Computed values

Al2BInP2Sb2 in Pmm2 by SevenNet-0 (machine-learned potential) → mixing energy relative to InBAl2Sb4 and InBAl2P4 in the Pmm2 structure 82.45 meV per atom